Calculated properties

When AgHf$_4$N$_3$ [R-3m] is calculated with r²SCAN, the Fermi-level density of states is 0.21 per eV per atom.